First-principles data

[HSE06 on HSE06+D3(BJ) geometries] a-HfO2 on monolayer MoS2, Mo atom (bonded to 5 S at 2.36 to 2.40 Å and 1 Cl at 2.81 Å; bonded to the added Cl; 3.0 Å into the monolayer MoS2 from the other interface) at Cl on S's site with added H (charge 0; spin moment 2 μB; 0.5 Å into the monolayer MoS2 from the interface) in a stack (remark: one small model of the interface): intrinsic-atomic-orbital (IAO) charge of Mo (ground state) = 0.43 e